Simulation summary

- AuCd-type MoPt, (110) surface plane, slab thickness = 8.1 Å: DFT (LDA) vacuum work function 4.8 eV
- AgBiSTe (space group P4/nmm): DFT (r2SCAN) unit cell dimension a 4.613 Å, c-axis length 9.718 Å, density 7.652 g/cm^3, average nearest-neighbour interatomic distance 2.827 Å, minimum interatomic distance 2.743 Å
- AgCl3Sn (space group R-3): HSE12s calculated energy band gap 3.8 eV
- Sb4Te3 (space group R-3m), substitutional Se on the Te site (SeTe) (3-fold site), 1-in-12 replacement: DFT (r2SCAN) (remark: doubtful) c-axis length 43.44 Å